Within r2SCAN meta-GGA, cementite (triiron carbide) is found to have an interband contribution to ε2 at 3 eV of 15 and an interband contribution to ε2 at 5 eV of 7.5.
KPu₂S₆ (Immm) was studied in r2SCAN meta-GGA, where its total DOS at the Fermi energy calculated with SOC equals 0.34 per eV per atom.
Na2Ce2Cl7 (Imm2) was studied in r²SCAN+U, where its density of states effective mass for electrons equals 18 m₀, its effective density of states for electrons at T = 300 K equals 1.8e+21 cm^-3, its splitting between the lowest CB and the next like-spin CB equals 0.09 eV, its spin splitting between the conduction band edges equals 0.33 eV, its effective mass (holes) equals 36 m₀ and its hole density-of-states effective mass equals 14 m₀.
Within r²SCAN+rVV10, Tl3Ac2NpTe6 (C2/m) is found to have a magnetic moment at the Np site of 3.86 Bohr magnetons.
Within r2SCAN meta-GGA, NaLi₂CuF₆ (R3) is found to have a magnetic moment at the Cu site of 1.22 Bohr magnetons.
Ba3Pd4Zn2 (C2/m) was studied in r2SCAN meta-GGA, where its reflectivity (450 nm) equals 42 %, its reflectivity (550 nm) equals 45 %, its reflectivity (633 nm) equals 46 % and its reflectivity (650 nm) equals 46 %.
YCoSn2 (Cmcm) was studied in r2SCAN meta-GGA, where its EFG Vzz (Sn) equals 15.1 ×10²¹ V/m² and its EFG asymmetry parameter η at the Sn site equals 0.48.
Within r2SCAN meta-GGA, Ba₃MgZn₃ (Cmcm) is found to have a D(EF) of 0.70 per eV per atom.
MnIn₂Br₆Cl₂ (C2/m) was studied in r²SCAN+U+rVV10, where its volume equals 31.5 Å^3/atom.
Fr₂KYAt₆ (Fm3̄m) was studied in r²SCAN+rVV10, where its nearest-neighbour Y–At distance equals 3.08 Å, its nearest-neighbour K–At distance equals 3.34 Å and its nearest-neighbour Fr–At distance equals 4.54 Å.
Within r2SCAN meta-GGA, MgCuZn₃ (Cmcm) is found to have an unscreened Drude plasma energy of 6.33 eV, a lowest unscreened intraband plasma energy over electric-field directions of 5.12 eV, a lowest plasmon excitation energy of 11.90 eV, a LSPR quality factor −ε′/ε″ (λ = 633 nm) of 1.1, an absorptance averaged over the solar spectrum in the opaque limit of 20 % and a VLT (10 nm film) of 17 %.
Within r2SCAN meta-GGA, V4GaC2S (P-6m2) is found to have a product of resistivity and electron mean free path along the least favourable axis of 40.5 ×10⁻¹⁶ Ω m².
Within r2SCAN meta-GGA, MnPd₅Sn (P4/mmm) is found to have a Mn-3d N(EF) per eV per Mn atom of 0.22, a Pd-4d N(EF) per eV per Pd atom of 0.31, a Sn-5s N(EF) per eV per Sn atom of 0.081 and a Sn-5p N(EF) per eV per Sn atom of 0.39.
Within r2SCAN meta-GGA, Pd₄GaSn (Pnma) is found to have a ⟨q_Bader⟩(Pd) of -0.34 e, a ⟨q_Bader⟩(Ga) of 0.63 e and a ⟨q_Bader⟩(Sn) of 0.73 e.
Within r2SCAN meta-GGA, Sc₃Al₃C₂O₅ (P6₃/mmc) is found to have a convex hull distance ΔE_hull of 20 meV per atom, a cohesive energy of the solid of 6.57 eV per atom and a volumetric mass density of 3.68 g/cm³.
Within r²SCAN+rVV10, Sr₃La₄Te₈ (C2/m) is found to have a plasma energy of 2.70 eV, a Fermi-surface rms average of vF of 5.69 ×10⁵ m/s, a product of resistivity and mean free path of 38.5 ×10⁻¹⁶ Ω m², an ωp,min of 2.49 eV, a highest plasma frequency ωp in any direction of 2.84 eV and a ρ × λ (best axis) of 35.6 ×10⁻¹⁶ Ω m².
Within r2SCAN meta-GGA, Pr₁₂Pt₇In (I4/mcm) is found to have a formation energy from the elements of -0.95 eV per atom.
Y₂Co₃Ga₄ (Fmmm) was studied in r2SCAN meta-GGA, where its plasma energy equals 3.74 eV, its Fermi-surface rms average of vF equals 4.10 ×10⁵ m/s, its product of resistivity and mean free path equals 16.5 ×10⁻¹⁶ Ω m², its ωp,min equals 3.59 eV, its highest plasma frequency ωp in any direction equals 3.96 eV and its ρ × λ (best axis) equals 14.4 ×10⁻¹⁶ Ω m².
Within r2SCAN meta-GGA, V₂GaC (R3m) is found to have a 400–700 nm absorption cross section per volume of a sphere in water in the small-particle limit of 11 μm²/μm³ and a 700–1350 nm absorption cross section per volume of a sphere in water in the small-particle limit of 5.2 μm²/μm³.
Within HSE06 hybrid DFT, potassium yttrium tetrafluoride (KYF₄) (P3₁) is found to have a calculated direct band gap of 9.19 eV and a calculated band gap including spin-orbit coupling of 9.15 eV.
Na₂CdPdF₆ (P2₁/c) was studied in HSE06 hybrid DFT, where its calculated direct band gap equals 3.87 eV and its calculated band gap including spin-orbit coupling equals 3.81 eV.
Pd₆GaSe₂ (I4mm) was studied in r2SCAN meta-GGA, where its wavelength of the reflectance dip equals 500 nm and its dip reflectance equals 58 %.
Y₃IrS₂ (I4/mmm) was studied in r2SCAN meta-GGA, where its single-crystal elastic constant C11 equals 138 GPa, its single-crystal elastic constant C12 equals 83.7 GPa, its single-crystal elastic constant C13 equals 52.1 GPa, its single-crystal elastic constant C33 equals 155 GPa, its single-crystal elastic constant C44 equals 42.5 GPa and its single-crystal elastic constant C66 equals 74.6 GPa.
CsNaSe (P4/nmm) was studied in r²SCAN+rVV10, where its bulk-to-shear modulus ratio equals 2.11, its vl equals 2.98 km s⁻¹, its speed of sound (transverse waves) equals 1.60 km s⁻¹, its mean acoustic wave velocity equals 1.79 km s⁻¹, its Debye temperature (ΘD) equals 166 K and its minimum phonon thermal conductivity equals 0.34 W/m·K.